Calculated properties

MS-PBEl gives SrPdZnGe2 (No. 119) a near-Fermi-level density of states (DOS, window half-width ≈ 0.4 eV) of 0.331 states/eV per atom.

HISS gives a silver substitutional on nickel (Ag_Ni) in TiNiAl5 (No. 123) (substitution level 1/4) a near-Fermi-level density of states (DOS, window half-width ≈ 0.4 eV) of 0.350 states/eV per atom.

r²SCAN gives a hafnium substitutional on rhodium (Hf_Rh) in RhPd2 (No. 139) (substitution level 1/9) a near-Fermi-level density of states (DOS, window half-width ≈ 0.4 eV) of 1.014 states/eV per atom, a spin polarization ratio near the Fermi energy of -26.04 %, a M_tot per cell of 14.95 μ_B and a largest atomic spin magnetic moment of 1.227 μ_B.

r2SCAN+D3(BJ)+SOC gives a palladium substitutional on iridium (Pd_Ir) in La2IrGe3 (No. 191) (substitution level 1/4) a near-Fermi-level density of states (DOS, window half-width ≈ 0.4 eV) of 0.402 states/eV per atom.